{"compound": "TlCdRhI₆", "space_group": "P312, no. 149", "method": "r2SCAN", "lowest ω_opt(Γ) (< 0 if imaginary) [1/cm]": 16.42}
{"compound": "Ge₂As₂Te₅", "space_group": "P-3m1, no. 164", "system": "-1.5% uniaxial strain along [11-20]", "method": "r2SCAN+rVV10", "lowest ω_opt(Γ) (< 0 if imaginary) [1/cm]": -75.82}
{"compound": "ZrS₂ (zirconium(IV) sulfide)", "space_group": "R-3m, no. 166", "system": "-1% biaxial strain in the (0001) plane", "method": "HSE06+D3(BJ)", "lowest ω_opt(Γ) (< 0 if imaginary) [1/cm]": 26.41}
{"compound": "NbAg₄", "space_group": "I4/m, no. 87", "system": "-3% biaxial strain in the (001) plane", "method": "r2SCAN", "lowest ω_opt(Γ) (< 0 if imaginary) [1/cm]": 116.8}